Computed values

[LC-ωPBE-D3(BJ)/SMD//B3LYP-D4 with no outer waters] conversion of [GeF(OH)₅]²⁻ and HF to [GeF₂(OH)₄]²⁻ and H₂O in the aqueous phase (remark: not checked against measurements, and ωB97M-V/SMD's mean absolute error on binding constants is 8.1 log units): log Keq at 25 °C = 11.2
[scalar-relativistic MP2] isolated neutral Mg–In atom pair, lowest-energy state found, with respect to the isolated atoms (remark: not checked against measurements): interaction energy at a separation of 1.8 Å = 5.406 eV, interaction energy at a separation of 2 Å = 2.727 eV, interaction energy at a separation of 2.2 Å = 1.138 eV, interaction energy at a separation of 2.4 Å = 0.304 eV, interaction energy at a separation of 2.6 Å = -0.094 eV, interaction energy at a separation of 2.8 Å = -0.245 eV
[HISS] O_i in a-In-Ga-Zn-O (In:Ga:Zn = 1:1:2), at a site where it rests at charge 0 as a peroxide ion, with O bonded to Ga at 1.90 Å, In at 2.47 Å, and O bonded to Ga at 1.89 Å, Zn at 2.03 Å (remark: a learned potential made the glass; not checked against measurements, and a related check on crystals missed; one site in one model; includes a lasting rearrangement of the glass): E_CBM - E(0/-2) = 1.21 eV, E(0/-2) - E_VBM = 2.26 eV
[harmonic transition-state theory on r2SCAN+rVV10//rev-vdW-DF2] the reaction Ti(C2H5)Cl3* → TiCl3* + C2H5* on Al-terminated γ-TiAl(110) (remark: the same calculation in rev-vdW-DF2 missed its lab check on barriers; the energy of spin polarization is rev-vdW-DF2's; the slab's lower magnetic state isn't used): log10 of the backward rate constant in site⁻¹ s⁻¹ at 300 °C and unit coverages = 10.5
[r2SCAN + T-matrix and Boltzmann transport] monoclinic Ga₂O₃, H replacing O, three-coordinate oxygen site bonded to two tetrahedral gallium atoms, defect charge +1, 1 × 10²⁰ defects per cm³, scattering by free carriers excluded, orientationally averaged (remark: this method missed its lab check on dopants that give free carriers; the defect's scattering is probably a little low): kL (T = 200 K) = 27.2 W m⁻¹ K⁻¹, kL (T = 400 K) = 12.5 W m⁻¹ K⁻¹, kL (T = 600 K) = 8.20 W m⁻¹ K⁻¹
[CCSD(T)//ωB97X-D3(BJ)] dissociative electron ionisation of isolated RhH(CO)₃ (products: RhH(CO)₂, CO⁺, 2 e⁻) (remark: not checked against measurements): thermochemical threshold at 0 K = 15.45 eV
[optB88-vdW//r2SCAN+rVV10] bare W(110) surface, reaction Mo(MeCp)(CO)2(NO) → Mo(MeCp)(CO)(NO)* + CO* (Mo(MeCp)(CO)2(NO) = dicarbonyl(methylcyclopentadienyl)(nitrosyl)molybdenum) at a full inhibitor layer of acetic acid (bound by AcOH → C2H3O2* + ½ H2; 7.4 per nm²), less one molecule per cell,, 1.48 nm² supercell (remark: not checked against measurements; other bonds change too; the inhibitors move aside, over an unknown barrier): ΔE_rxn (separated reactants → adsorbed products) = -0.08 eV
[r2SCAN+rVV10] 3-atom Ta cluster on α-SiO₂(101) (cristobalite) with a surface F density of 4.9 nm⁻², no reaction with the surface (remark: this method missed its lab check; rests on an intact structure that is metastable against reacting with the surface; the flat form isn't level): energy of the heaped or upright form less the flat-lying form = 0.41 eV